Calculated properties

* AgInSSe(11$\bar{2}$0) (No. 160), 5.8 Å film: LDA (remark: doubtful: it includes the strain energy of another functional's geometry) surface energy per unit area 0.83 J/m^2
* hexagonal close-packed nickel(0001), 10.0 Å film: MEAM (force field) surface energy per unit area 1.55 J/m^2; vs experiment: Ni (Fm-3m): mean surface energy 1.73 J/m²
* Ti$_{2}$CN(10$\bar{1}$0) (No. 164), 5.2 Å film: PET-MAD-S 1.6 (machine-learned potential) surface energy per unit area 2.69 J/m^2
* MgHf$_{2}$N$_{3}$I(110) (No. 123), 11.2 Å film: PBE surface energy per unit area 0.50 J/m^2
* L12 TiZn$_{3}$(111) (No. 221), 4.5 Å film: PET-OMat-S (machine-learned potential) surface energy per unit area 1.16 J/m^2
* CdZnSe$_{2}$(11$\bar{2}$0) (No. 156), 4.1 Å film: vdW-DF2 surface energy per unit area 0.28 J/m^2
* ScInN$_{2}$(010) (No. 12), 8.2 Å film: PBEsol (remark: doubtful: it includes the strain energy of another functional's geometry) surface energy per unit area 2.35 J/m^2
* tetragonal CrB (I41/amd), (110) surface, 5.1 Å film: r2SCAN surface energy per unit area 3.06 J/m^2
* tellurium-I(0001), 9.9 Å film: PBEsol (remark: doubtful: it includes the strain energy of another functional's geometry) surface energy per unit area 0.44 J/m^2
* TiTaAl$_{2}$(110) (No. 47), 9.3 Å film: PBEsol surface energy per unit area 2.01 J/m^2
* ZnBi(001) (No. 61), 8.5 Å film: PBE surface energy per unit area 0.15 J/m^2
* In (indium) (No. 225), (001) facet, 21.1 Å film: PET-MAD-S 1.6 (machine-learned potential) surface energy per unit area 0.38 J/m^2; vs experiment: In (I4/mmm): mean surface energy 0.63 J/m² (generally measured just below the melting point)
* MgCuP(100) (No. 62), 6.5 Å film: LDA (remark: doubtful: it includes the strain energy of another functional's geometry) surface energy per unit area 1.29 J/m^2
* 1H-CaAlSi (P-6m2), (11-20) surface, 10.5 Å film: r2SCAN (remark: doubtful: it includes the strain energy of another functional's geometry) surface energy per unit area 1.08 J/m^2
* cubic cesium hexafluoroaluminate(110), 13.0 Å film: r2SCAN+rVV10 surface energy per unit area 0.37 J/m^2
* CuPt-ordered InGaAs$_{2}$(11$\bar{2}$0), 6.2 Å film: r2SCAN surface energy per unit area 0.63 J/m^2
* CuInAl(110) (No. 216), 4.3 Å film: PET-OMAD-S (machine-learned potential) surface energy per unit area 0.99 J/m^2
* YRh$_{2}$Si$_{2}$(100) (No. 139), 4.0 Å film: PBEsol surface energy per unit area 2.13 J/m^2
* HfRh3 (Pm-3m), (111) surface, 6.8 Å film: PBE surface energy per unit area 2.16 J/m^2
* CoAl$_{7}$(110) (No. 10), 9.6 Å film: MEAM (force field) surface energy per unit area 0.67 J/m^2
* In2AlAsSb2 (P3m1), (11-20) surface, 6.7 Å film: PET-OMAD-S (machine-learned potential) surface energy per unit area 0.44 J/m^2
* tetrataenite (FeNi), (110) facet, 5.2 Å film: PBE (remark: doubtful: it includes the strain energy of another functional's geometry) surface energy per unit area 2.36 J/m^2
* Al (Fm-3m), (111) surface, 7.0 Å film: PET-OMAD-S (machine-learned potential) surface energy per unit area 0.95 J/m^2; vs experiment: Al (Fm-3m): mean surface energy 0.98 J/m²
* TiMoN(110) (No. 74), 7.4 Å film: PBEsol surface energy per unit area 2.90 J/m^2
* RbKRe$_{4}$As$_{4}$(010) (No. 12), 5.9 Å film: PET-OMat-S (machine-learned potential) surface energy per unit area 1.29 J/m^2
* Li$_{2}$VMoO$_{4}$(010) (No. 12), 4.1 Å film: PBEsol surface energy per unit area 1.64 J/m^2
* YAl$_{4}$N$_{5}$(100) (No. 12), 13.0 Å film: LDA (remark: doubtful: it includes the strain energy of another functional's geometry) surface energy per unit area 2.81 J/m^2
* AgCu (P3m1), (11-20) surface, 8.2 Å film: r2SCAN (remark: doubtful: it includes the strain energy of another functional's geometry) surface energy per unit area 1.11 J/m^2
* In$_{2}$Ga$_{3}$As$_{5}$(100) (No. 5), 13.8 Å film: PBE (remark: doubtful: it includes the strain energy of another functional's geometry) surface energy per unit area 0.66 J/m^2
* PtPdGeSi (Pmn21), (100) surface, 7.1 Å film: PBEsol surface energy per unit area 1.54 J/m^2
* Zr2PtNi (Amm2), (010) surface, 5.1 Å film: PET-OMat-S (machine-learned potential) surface energy per unit area 1.70 J/m^2
* WGeSi (Cmcm), (100) surface, 6.9 Å film: PET-OMat-S (machine-learned potential) surface energy per unit area 1.74 J/m^2